## As vacancy close to the In<sub>0.5</sub>Ga<sub>0.5</sub>As(110)/Al<sub>2</sub>O<sub>3</sub> interface, 5.0 Å into the In0.5Ga0.5As from interface 1, the upper (110) face of In0.5Ga0.5As against Al2O3, at a site bonded to 2 Ga + 2 In
r2SCAN results
remark: one site in one model; one charge is only metastable; includes a wider rearrangement of the stack; the same calculation in HSE06 missed its lab check
thermodynamic charge-state transition energy (+1/0) from the valence band top of In<sub>0.5</sub>Ga<sub>0.5</sub>As: 0.47 eV
thermodynamic charge-state transition energy (+1/-1) from the valence band top of In<sub>0.5</sub>Ga<sub>0.5</sub>As: 0.27 eV

## V_In near the interface of coherently strained In<sub>0.5</sub>Ga<sub>0.5</sub>As on InP(001), 8.1 Å into the In0.5Ga0.5As from interface 1, at a site bonded to 4 As
TASK results
remark: one site in one model; a metastable level in HSE06; the defect moves or rebonds away from this site; the same calculation in HSE06 missed its lab check
thermodynamic charge-state transition energy (+3/+2) from the valence band top of In<sub>0.5</sub>Ga<sub>0.5</sub>As: 0.12 eV